Task: estimate the r2SCAN result for LiSn3BiTe5 [R3m].
Answer: cell volume per atom 32 Å^3/atom

Q: What does PET-OMat-S (machine-learned potential) give for Cd1 Cu6 Mg3 Pd1 Pt1 [R3m]?
A: The cell volume per atom is 15 Å^3/atom.